nonpolar o-phase (Pbcn) Hf$_{0.5}$Zr$_{0.5}$O$_{2}$ (001) film with 6 layers of metal ions and vacuum on both sides, indexed on a 5.0 × 5.7 × 5.2 Å cell, Hf and Zr in alternate planes, with 2 H2O taken up on each face per 28 Å² cell / PBEsol on r2SCAN+rVV10 geometries (remark: not checked against measurements) / ΔE vs. bulk m-phase (P21/c) and free H$_{2}$O at 0 K: 56.4 meV per cation / bulk energy difference ΔE, parent phase minus monoclinic (P21/c) phase: 146.6 meV per cation
a free-standing (112) film of 8 cation layers cut from tetragonal (P42/nmc) HfO2, indexed on a 3.6 × 3.6 × 5.2 Å cell, with 4 H2O taken up on each face per 36 Å² cell / r2SCAN+rVV10 (remark: not checked against measurements; it may have no barrier to the lower form; only metastable) / ΔE vs. bulk m-phase (P21/c) and free H$_{2}$O at 0 K: -30.0 meV per cation / energy relative to the most stable structure found for this film: 118 meV per cation
a free-standing (112) film of 8 cation layers cut from tetragonal (P42/nmc) ZrO2, indexed on a 3.6 × 3.6 × 5.2 Å cell, with 2 H2O taken up on each face per 37 Å² cell / r2SCAN on r2SCAN+rVV10 geometries (remark: not checked against measurements; it may have no barrier to the lower form; only metastable) / ΔE vs. bulk m-phase (P21/c) and free H$_{2}$O at 0 K: 106.8 meV per cation